Simulation summary

According to r2SCAN+rVV10, orthorhombic Nb$_2$WO$_8$ [Pmmn, no. 59] has a density of 5.41 g/cm³, an energy above competing phases of 27 meV/atom and a cohesive energy of 6.75 eV/atom. According to r2SCAN+rVV10, orthorhombic CsZr$_{12}$Si$_{12}$Sb$_8$Te$_4$ [Fmmm, no. 69] has a density of 5.70 g/cm³, an energy above competing phases of 38 meV/atom, a cohesive energy of 5.14 eV/atom and a states at Fermi level of 0.23 per eV per atom. According to r2SCAN+U, tetragonal Ni(NO$_3$)$_2$ [I4$_1$/a, no. 88] has a density of 2.45 g/cm³ and an energy above competing phases of 46 meV/atom. According to r²SCAN, orthorhombic Zr$_3$N$_4$ has a density of 6.30 g/cm³, an energy above competing phases of -28 meV/atom and a cohesive energy of 6.98 eV/atom. Experimentally, Zr3N4 (cubic (c-Zr3N4), I-43d) has a density of 7.15 g/cm³. According to r²SCAN, cubic Ti$_3$Fe$_4$Si [Im$\bar{3}$m, no. 229] has a density of 6.86 g/cm³, an energy above competing phases of 94 meV/atom, a cohesive energy of 5.00 eV/atom and a states at Fermi level of 0.08 per eV per atom. According to r²SCAN, trigonal Ta$_2$Au$_2$Al$_2$C [P$\bar{3}$m1, no. 164] has a density of 12.63 g/cm³, an energy above competing phases of 89 meV/atom, a cohesive energy of 5.81 eV/atom and a states at Fermi level of 0.14 per eV per atom. At the r²SCAN level, monoclinic Na$_2$ZnCoO$_4$ [P2/c, no. 13] shows a density of 4.85 g/cm³, an energy above competing phases of -2 meV/atom and a cohesive energy of 3.98 eV/atom. According to r2SCAN+rVV10, tetragonal CsSi [I4$_1$/a, no. 88] has a density of 3.17 g/cm³, an energy above competing phases of 69 meV/atom and a cohesive energy of 2.92 eV/atom.